When Pca2₁ ZrO2 with 6.25% Ti on the cation sites ((001) film with ε_xx = ε_yy = -2% in the film plane, one quasirandom Zr30Ti2O64 supercell, monodomain, index 1 for the long axis, index 3 for the polarization direction relative to fluorite) is calculated with r2SCAN+rVV10 (remark: not checked against measurements), the piezoelectric constant d33,f of a clamped film (along its normal) is -2.57 pm/V. When wurtzite AlN with Mg on 16.7% of the cation sites and Ti on 16.7% of the cation sites ((0001) film at +3% biaxial strain, one quasi-random Al32Mg8Ti8N48 cell, single domain) is calculated with DFT-LDA (remark: the same calculation in r2SCAN+rVV10 missed its lab check; functionals disagree widely), the piezoelectric constant d33,f of a clamped film (along its normal) is 30.73 pm/V. We ran DFT (r2SCAN) on polar orthorhombic (Pca21) Hf0.5Zr0.5O2 with Ge on 6.25% of the cation sites ((111) film at -1% biaxial strain, one quasi-random Hf15Zr15Ge2O64 cell, single domain, axis 1 the long one and 3 along the polarization as counted from fluorite) (remark: not checked against measurements) and found that its piezoelectric constant d33,f of a clamped film (along its normal) is -7.14 pm/V. We ran r2SCAN+rVV10 on wurtzite AlN with B on 8.33% of the cation sites ((0001) film at -1% biaxial strain, one quasi-random Al44B4N48 cell, single domain) (remark: this method missed its lab check) and found that its piezoelectric constant d33,f of a clamped film (along its normal) is 2.74 pm/V. When Pca2₁ Hf0.5Zr0.5O2 with 6.25% Ti on the cation sites ((001) film with ε_xx = ε_yy = +3% in the film plane, one quasirandom Hf15Zr15Ti2O64 supercell, monodomain, index 1 for the long axis, index 3 for the polarization direction relative to fluorite) is calculated with DFT (PBEsol) (remark: not checked against measurements), the piezoelectric constant d33,f of a clamped film (along its normal) is -11.24 pm/V. When wurtzite AlN with 33.3% Sc on the cation sublattice ((0001)-oriented film at -1% biaxial strain, single Al32Sc16N48 special quasirandom structure, monodomain) is calculated with DFT (PBEsol) (remark: not checked against measurements), the piezoelectric constant d33,f of a clamped film (along its normal) is 10.71 pm/V. We ran r2SCAN+rVV10 on Pca2₁ Hf0.5Zr0.5O2 with 6.25% Ce on the cation sites ((001) film with ε_xx = ε_yy = -3% in the film plane, one quasirandom Hf15Zr15Ce2O64 supercell, monodomain, index 1 for the long axis, index 3 for the polarization direction relative to fluorite) (remark: not checked against measurements; functionals disagree widely) and found that its piezoelectric constant d33,f of a clamped film (along its normal) is -1.57 pm/V. We ran DFT (r2SCAN) on Pca2₁ Hf0.5Zr0.5O2 with 6.25% Y on cation sites, compensated by vacancies on 1.56% of O sites ((001) film with ε_xx = ε_yy = +2% in the film plane, one quasirandom Hf15Zr15Y2O63 supercell, monodomain, index 1 for the long axis, index 3 for the polarization direction relative to fluorite) (remark: not checked against measurements) and found that its piezoelectric constant d33,f of a clamped film (along its normal) is -5.63 pm/V. We ran DFT (r2SCAN) on wurtzite-type Al0.67Sc0.33N with magnesium substituted on 8.33% and titanium on 8.33% of the cation sites (0 GPa, Al24Sc16Ti4Mg4N48 quasirandom supercell, single configuration, one polar domain) (remark: the same calculation in r2SCAN+rVV10 missed its lab check; functionals disagree widely) and found that its piezoelectric constant d33,f of a clamped film (along c) is 19.96 pm/V. When polar orthorhombic (Pca21) Hf0.5Zr0.5O2 with Mg on 3.12% of the cation sites and compensating vacancies on 1.56% of the O sites ((111) film at +1% biaxial strain, one quasi-random Zr16Hf15MgO63 cell, single domain, axis 1 the long one and 3 along the polarization as counted from fluorite) is calculated with DFT (r2SCAN) (remark: not checked against measurements), the piezoelectric constant d33,f of a clamped film (along its normal) is -1.51 pm/V. We ran hybrid DFT (HSE06) on wurtzite-type GaN with calcium substituted on 33.3% and niobium on 16.7% of the cation sites (0 GPa, Ga24Ca16Nb8N48 quasirandom supercell, single configuration, one polar domain) (remark: the same calculation in r2SCAN+rVV10 missed its lab check; functionals disagree widely) and found that its piezoelectric constant d33,f of a clamped film (along c) is 1.11 pm/V. When polar orthorhombic (Pca21) ZrO2 with Lu on 6.25% of the cation sites and compensating vacancies on 1.56% of the O sites ((111) film at +2% biaxial strain, one quasi-random Zr30Lu2O63 cell, single domain, axis 1 the long one and 3 along the polarization as counted from fluorite) is calculated with r2SCAN+rVV10 (remark: not checked against measurements), the piezoelectric constant d33,f of a clamped film (along its normal) is 1.44 pm/V.